How well do first-principles methods describe K2OsO2Cl4 (I4/mmm)?

### Lattice constant a
| source | value | notes |
|---|---|---|
| hybrid DFT (HSE06) | 7.129 Å | calculated |
| measured | 7 Å | S1_2 |
| measured | 6.991 Å | tetragonal, X-ray diffraction |

### Density
| source | value | notes |
|---|---|---|
| DFT (PBE) | 3.19 g/cm³ | calculated |
| hybrid DFT (HSE06) | 3.266 g/cm³ | calculated |
| r2SCAN+rVV10 | 3.63 g/cm³ | calculated |
| DFT (r2SCAN) | 3.44 g/cm³ | calculated |
| rev-vdW-DF2 | 3.56 g/cm³ | calculated |
| measured | 3.42 g/cm³ | - |
| measured | 3.4 g/cm³ | tetragonal, single crystal |

### Lattice constant c
| source | value | notes |
|---|---|---|
| hybrid DFT (HSE06) | 8.849 Å | calculated |
| measured | 8.752 Å | tetragonal, X-ray diffraction |
| measured | 8.77 Å | S1_2 |